Simulation summary

With HSE06+D3(BJ)//r²SCAN+rVV10, we obtain for a 6-atom In cluster on β-Si3N4(10-10) with 4.5 NH2 and 4.5 NH per nm² (unreacted with the surface) (remark: the same calculation in r2SCAN+rVV10 missed its lab check; the flat form may be barely stable, or a saddle; the flat form isn't level) an E(heaped or upright) − E(flat-lying) of -0.67 eV. With r²SCAN+rVV10, we obtain for a 6-atom Bi cluster on monolayer MoTe2 (unreacted with the surface) (remark: this method missed its lab check; the flat form isn't level) an E(heaped or upright) − E(flat-lying) of -1.71 eV.